Computed values

WC run on CuFe5Pt2 (Cmmm, No. 65) finished: magnetization M = 1.86 μ_B/atom
PBEsol run on LiCrS2 (C2/m), +1.6% biaxial strain in the (001) plane, other dimensions held finished: magnetization M = 0.00 μ_B/atom
r2SCAN+D3(BJ) run on Al2NP (P3m1, No. 156) finished: theoretical density = 3.030 g/cm³, average distance from each atom to its closest neighbor = 2.064 Å, lattice parameter along the a axis = 3.329 Å, c-axis lattice parameter = 16.95 Å, mean first-shell distance ⟨R⟩ for the Al site = 2.104 Å
r²SCAN run on NaCl-type SnAs, under +3.6% shear between [110] and [001] (remark: doubtful: the k-mesh, or the interpolation on it, may be too coarse) finished: E(ε) − E(0) = 3.341 meV atom⁻¹, shear stress = 1.269 GPa
LDA run on PbSiO3 (Pm-3m) finished: computed energy gap = 1.80 eV
LDA run on NiTe, sheet, on the lattice of CuTe (remark: doubtful) finished: DOS within ~0.2 eV of EF = 0.987 states/eV per atom
PET-OMat-S (machine-learned potential) run on Fe3Ag (Pm-3m, No. 221) (remark: without LO-TO splitting) finished: highest optical phonon frequency at Γ = 252 cm⁻¹
PBEsol run on VNbCN (P-6m2, No. 187) finished: DOS within ~0.2 eV of EF = 0.507 states/eV per atom, average vF = 4.763 10⁵ m/s, polycrystalline shear modulus in the Voigt-Reuss-Hill approximation = 102.3 GPa, aggregate Young's modulus Y (VRH) = 271.8 GPa, Poisson's ratio νH in the Hill approximation = 0.329, speed of sound (longitudinal, polycrystalline) = 8.047 km/s